Computed values

RS-DDH run on monoclinic BaBi2O4 (C2/m, #12), +1.2% biaxial strain parallel to (100) finished: calculated energy band gap = 4.22 eV
SOGGA11 run on hexagonal Ti4AlGeN2 (P-6m2, #187) finished: calculated energy band gap = 0.00 eV
N12 run on monoclinic BaN3Cl (P21/m, #11) finished: calculated energy band gap = 4.29 eV
HSE06 run on tetragonal ScPS (P4/nmm, #129) finished: calculated energy band gap = 0.00 eV